Calculated properties

BaTi2F11 (Ima2, no. 46) / r²SCAN / average volume per atom 17.5 A^3/atom
Nb2VSe2S4 (P3m1) / r2SCAN+rVV10 / site-projected magnetic moment of V 1.04 μB
DyCuSn (P63mc, no. 186) / r²SCAN / principal EFG component V_zz at the Cu site 0.23 ×10²¹ V/m² / η_Q(Cu) 0.00 / magnitude of the Cu quadrupole coupling constant 1.22 MHz / highest ν_NQR(Cu) 0.611 MHz / principal EFG component V_zz at the Sn site 7.49 ×10²¹ V/m² / η_Q(Sn) 0.00
Cr4ZnGeC2 (P-6m2) / r²SCAN / C11 243 GPa / C12 90.6 GPa / C13 48.6 GPa / C33 219 GPa / C44 72.6 GPa